Simulation summary

Formula, Space group, Functional, Result
LiMnFeF6, "P321, no. 150", DFT-HSE06, calculated minimum direct band gap 3.02 eV
Ba3Fe2TiO8, "Ama2, no. 40", r2SCAN+U, cell volume per atom 14.4 Å³ per atom